Simulation summary

[PBEsol] orthorhombic Hf3PAs (space group Cmcm): lowest optical phonon frequency at Γ (imaginary shown as negative) = 34.97 cm^-1
[SCAN+rVV10] tetragonal NbCo3Si5 (space group I-4m2): formation energy per atom = -0.4 eV/atom